DFT results

single Cu adatom at an A step (with a square microfacet) of Rh(111) by PBEsol (remark: the same calculation in r2SCAN+rVV10 missed its lab check on metal adatoms) -> adatom adsorption energy at the lower step edge, referenced to the isolated atom (negative if bound) -4.281 eV
lone Sb adatom at a step of Mo(110) whose edge runs along a close-packed row by PBEsol (remark: not checked against measurements) -> adatom adsorption energy at the lower step edge, referenced to the isolated atom (negative if bound) -5.581 eV
Cu/Cu(100), single adatom at a close-packed step with alternating Cu and Mn edge atoms by r2SCAN+rVV10 (remark: this method missed its lab check on metal adatoms; the added element's arrangement is assumed) -> adatom adsorption energy at the lower step edge, referenced to the isolated atom (negative if bound) -3.950 eV
single Ir adatom at an Ge-substituted A-type step of Ir(111), with every second edge atom replaced by Ge by RPBE (remark: the same calculation in r2SCAN+rVV10 missed its lab check on metal adatoms; the adatom is metastable, as it's lower once it enters or rearranges the surface; the added element's arrangement is assumed) -> adatom adsorption energy at the lower step edge, referenced to the isolated atom (negative if bound) -5.910 eV
a single Cu adatom at an A step (with a square microfacet) of Al(111) by r2SCAN+rVV10 (remark: this method missed its lab check on metal adatoms) -> adatom adsorption energy at the lower step edge, referenced to the isolated atom (negative if bound) -4.112 eV
lone Rh adatom at a step of W(110) whose edge runs along a close-packed row by r2SCAN+rVV10 (remark: this method missed its lab check on metal adatoms; the slab's magnetism may be an artefact) -> adatom adsorption energy at the lower step edge, referenced to the isolated atom (negative if bound) -6.506 eV
lone Ru adatom at a B step of Ru(0001) whose edge carries Mn in every third site, the step having a triangular microfacet by PBEsol (remark: the same calculation in r2SCAN+rVV10 missed its lab check on metal adatoms; functionals disagree on its spin; the added element's arrangement is assumed) -> adatom adsorption energy at the lower step edge, referenced to the isolated atom (negative if bound) -6.845 eV